According to DFT (PBEsol), Ni3Cu3Sn2 (Pmmm) has a calculated band gap of 0.0 eV.